{"formula": "C₇H₅NO₅Pb", "sg": "P2₁/c", "xc": "r2SCAN+rVV10", "energy of formation [eV/atom]": -0.63}
{"formula": "Zr₄Fe₂Ga₅", "sg": "P2/m", "xc": "DFT-r2SCAN", "energy of formation [eV/atom]": -0.40}
{"formula": "RbK₂RhH₆", "sg": "Fm3̄m", "xc": "DFT-r2SCAN", "energy of formation [eV/atom]": -0.39}
{"formula": "Sc₄Co₃Pt", "sg": "R3̄m", "xc": "DFT-r2SCAN", "energy of formation [eV/atom]": -0.59}